cubic Cr4RuPt (F-43m, cubic); DFT-r2SCAN (remark: metallic, and in good metals electrons carry most of the heat); bulk over shear modulus: 2.07; longitudinal sound speed: 6.39 km/s; transverse sound speed: 3.46 km/s; mean sound speed: 3.86 km/s; Debye temperature: 499 K; minimum lattice thermal conductivity: 1.4 W/(m K)
monoclinic YCrOTe2 (C2/m, monoclinic); DFT-r2SCAN (remark: metallic, and in good metals electrons carry most of the heat); bulk over shear modulus: 2.03; longitudinal sound speed: 4.16 km/s; transverse sound speed: 2.27 km/s; mean sound speed: 2.53 km/s; Debye temperature: 270 K; minimum lattice thermal conductivity: 0.62 W/(m K)
monoclinic Ba4Au3 (C2/m, monoclinic); DFT-r2SCAN (remark: metallic, and in good metals electrons carry most of the heat); bulk over shear modulus: 2.42; longitudinal sound speed: 2.26 km/s; transverse sound speed: 1.16 km/s; mean sound speed: 1.30 km/s; Debye temperature: 111 K; minimum lattice thermal conductivity: 0.21 W/(m K)
orthorhombic ordered Ba0.5Ca0.5PtGa2 (Amm2, orthorhombic); DFT-r2SCAN (remark: metallic, and in good metals electrons carry most of the heat); bulk over shear modulus: 2.43; longitudinal sound speed: 3.48 km/s; transverse sound speed: 1.79 km/s; mean sound speed: 2.01 km/s; Debye temperature: 214 K; minimum lattice thermal conductivity: 0.50 W/(m K)
monoclinic CuZnF5 (P2_1/c, monoclinic); DFT-r2SCAN; bulk over shear modulus: 2.60; longitudinal sound speed: 4.28 km/s; transverse sound speed: 2.16 km/s; mean sound speed: 2.42 km/s; Debye temperature: 319 K; minimum lattice thermal conductivity: 0.94 W/(m K)
hexagonal Mg5Ag (P-62m, hexagonal); DFT-r2SCAN (remark: metallic, and in good metals electrons carry most of the heat); bulk over shear modulus: 1.50; longitudinal sound speed: 5.40 km/s; transverse sound speed: 3.21 km/s; mean sound speed: 3.55 km/s; Debye temperature: 386 K; minimum lattice thermal conductivity: 0.87 W/(m K)
monoclinic C2H5ClN6PbS (P2_1/c, monoclinic); r2SCAN+rVV10; bulk over shear modulus: 2.82; longitudinal sound speed: 3.36 km/s; transverse sound speed: 1.65 km/s; mean sound speed: 1.85 km/s; Debye temperature: 241 K; minimum lattice thermal conductivity: 0.71 W/(m K)
BaAgF4 (I4/mcm); DFT-r2SCAN; bulk over shear modulus: 3.20; longitudinal sound speed: 3.96 km/s; transverse sound speed: 1.86 km/s; mean sound speed: 2.09 km/s; Debye temperature: 239 K; minimum lattice thermal conductivity: 0.63 W/(m K)
rhombohedral copper(I) chromite (R-3m, rhombohedral); r2SCAN+U; bulk over shear modulus: 2.84; longitudinal sound speed: 6.74 km/s; transverse sound speed: 3.30 km/s; mean sound speed: 3.71 km/s; Debye temperature: 498 K; minimum lattice thermal conductivity: 1.5 W/(m K)
monoclinic Sr2Cu5F14 (C2/c, monoclinic); DFT-r2SCAN; bulk over shear modulus: 5.50; longitudinal sound speed: 4.17 km/s; transverse sound speed: 1.59 km/s; mean sound speed: 1.81 km/s; Debye temperature: 233 K; minimum lattice thermal conductivity: 0.77 W/(m K)
cubic AcMn3Cr4O12 (Im-3, cubic); r2SCAN+U; bulk over shear modulus: 1.89; longitudinal sound speed: 7.56 km/s; transverse sound speed: 4.21 km/s; mean sound speed: 4.69 km/s; Debye temperature: 641 K; minimum lattice thermal conductivity: 1.9 W/(m K)
Ti2Zn3 (I4/mmm); DFT-r2SCAN (remark: metallic, and in good metals electrons carry most of the heat); bulk over shear modulus: 1.65; longitudinal sound speed: 5.63 km/s; transverse sound speed: 3.26 km/s; mean sound speed: 3.62 km/s; Debye temperature: 436 K; minimum lattice thermal conductivity: 1.1 W/(m K)